gas-phase reaction Al(CH3CH(CH2)CH3)I2 → AlI2 + CH3CH(CH2)CH3 | a collision-limit estimate on ωB97M-V//PBE0-D3(BJ) with Lindemann falloff (remark: not checked against measurements) | upper bound on the rate constant as log10(k/s⁻¹), 300 °C, 100 Pa N2: -10.0
gas-phase reaction AlHF2 → AlF2 + H | a collision-limit estimate on r²SCAN-D4//PBE0-D3(BJ) with Lindemann falloff (remark: not checked against measurements) | upper bound on the rate constant as log10(k/s⁻¹), 300 °C, 100 Pa N2: -18.6
gas-phase reaction cyclo[CH(CH(CH3)2)CH2CH2CH(CH3)CH2CH2] → cyclo[CH(CH3)CH2CH2CHCH2CH2] + CH3CHCH3 | a collision-limit estimate on ωB97M-V//PBE0-D3(BJ) with Lindemann falloff (remark: not checked against measurements) | upper bound on the rate constant as log10(k/s⁻¹), 300 °C, 100 Pa N2: -10.1
gas-phase reaction Al(CH3CH(CH2)CH3)2Cp → Al(CH3CH(CH2)CH3)Cp + CH3CH(CH2)CH3 | a collision-limit estimate on ωB97M-V//PBE0-D3(BJ) with Lindemann falloff (remark: not checked against measurements) | upper bound on the rate constant as log10(k/s⁻¹), 300 °C, 100 Pa N2: -8.5